Computed values

Formula & Symmetry & System & Theory & Remark & Result \\
\hline
RbBrI₆ & No. 166 & - & DFT-PBEsol & doubtful & median energy of the optical transitions 2.378 eV \\
Sr4Ti4O11 & Amm2 & - & vdW-DF-cx & - & net moment 0.08 μB per atom \\
Y₂ZnSnO₆ & No. 12 & external pressure of 5 GPa & DD-RSH-CAM & - & theoretical band gap 5.77 eV \\
KAu₂P & No. 122 & biaxially strained by +1.5% in the (001) plane & TPSS & doubtful & mean electron mass 0.17 electron masses \\
ZrWN₂ & No. 174 & - & LAK & - & density of states within about 0.4 eV of the Fermi level 0.151 states/eV per atom \\
Cd4SnS3Se2 & I4/mmm & at 1 GPa & PET-OMat-S (machine-learned potential) & - & volume 22.5 Å³ per atom \\
Ga₇AlAs₂Sb₆ & No. 6 & biaxially strained by +2.4% in the (001) plane & DFT-HSE06 & - & theoretical band gap 0.19 eV \\
In₂GaBSb₄ & No. 121 & - & PET-OMAD-S (machine-learned potential) & - & bulk modulus 54 GPa \\
RbYIn₂Br₆ & No. 146 & ε_biax = +1.6% in the (101̄0) plane, all other strains zero & revPBE0 & - & theoretical band gap 4.97 eV \\
Ti₂Ru₂In & No. 127 & at the lattice parameters of Ti₂Ni₂In & DFT-PBEsol & - & reflectance at 589 nm 61.35 %; extinction coefficient at 589 nm 3.844; refractive index at 193 nm 1.006 \\
SrMg₄O₅ & No. 12 & biaxially strained by +4.5% in the (001) plane & rigid-ion Morse (force field) & - & energy relative to the unstrained cell 24.07 meV/atom; mean in-plane stress, positive in tension 7.046 GPa \\
MnGa₂ & No. 123 & - & DFT-r2SCAN & - & energy of formation -0.16 eV per atom \\